First-principles data

[r²SCAN molecular dynamics] initially bare monoclinic HfO2(-111), then modified (O replaced by 2 F: 1.5 per nm²), recoil ejection of HfF from the surface, kick along the outward normal to the group HfF as a whole with ligands that it shared with its neighbours, which has 6 Hf-O and 1 F-Hf bonds to the surface and whose Hf lies 1.93 Å below the highest atom, 1.31 nm² cell at 0 K, one trajectory after a recoil of 25.41 eV, the departing fragment being the kicked atoms with any ligands that hung on them, less any that have broken away: normal kinetic energy of the departing fragment at 10.3 fs = 23.63 eV, normal kinetic energy of the departing fragment at 21.68 fs = 20.54 eV, normal kinetic energy of the departing fragment at 33.74 fs = 17.63 eV, normal kinetic energy of the departing fragment at 46.84 fs = 14.80 eV, normal kinetic energy of the departing fragment at 59.18 fs = 12.67 eV, normal kinetic energy of the departing fragment at 73.9 fs = 10.44 eV